When Ni6O7 (P-1) is calculated with r2SCAN+U, the formation energy is -1.08 eV/atom.

When Mo3O5 (C2/c) is calculated with r2SCAN+U, the formation energy is -1.91 eV/atom.